Calculated properties

LAK on r2SCAN geometries predicts that an O atom (bonded to 1 In, 1 Ga and 1 Zn; to 1 In, 1 Ga and 2 Zn without the defect; 2.57 Å from the defect) at an O vacancy (charge +2; the missing O was bonded to 1 In, 1 Ga and 1 Zn; nearest metals In at 2.1 Å, Zn at 2.2 Å, Ga at 2.4 Å, Zn at 2.9 Å and Zn at 3.0 Å) in InGaZnO$_{4}$ in the amorphous phase (remark: such values missed their lab check; a learned potential made the glass) has a ¹⁷O quadrupole coupling C_Q (eQV_zz/h) of 2.07 MHz.